compound; symmetry; case; functional; remark; log10 of the equilibrium pairing constant (the pairs' concentration over the product of the lone atoms', all per host atom, in dilute solution at 100 °C); log10 of the equilibrium pairing constant (the pairs' concentration over the product of the lone atoms', all per host atom, in dilute solution at 400 °C)
Cu; Fm-3m; pair of substitutional W and S atoms on the Cu sublattice, periodic simulation cell of 108 sites; PBEsol on rescaled r²SCAN geometries; "not checked against measurements; the interaction reaches far, so further shells and periodic images may matter; only an order of magnitude, with no vibrational entropy"; 4.5; 3.0